According to r²SCAN+rVV10, a Si dangling bond backed by two O and one Si near the SiO2/Si(001) interface (model 2) (0.9 Å into the amorphous SiO2 from interface 1, total charge 0, reaction: Si-H + H2S → Si-SH + H2) (remark: one path at one site in one model; not checked against measurements) has an energy of the initial state with respect to a lone neutral passivated site and a free H2S molecule of -0.35 eV, a transition-state energy ETS referenced to the isolated neutral passivated dangling bond and H2S(g) of 1.31 eV and an E_final − [E(isolated neutral passivated site) + E(H2S, gas)] of 0.00 eV.